Simulation summary

Within DFT (LDA), Ga₂Al₂PN₃ (Pmm2, no. 25) (remark: doubtful: it includes the strain energy of another functional's geometry) is found to have a formation energy per atom of -1.00 eV per atom. TaW₃S₇Te (Cm, no. 8) was studied in PBE+D3(BJ), where its formation energy per atom equals -0.88 eV per atom.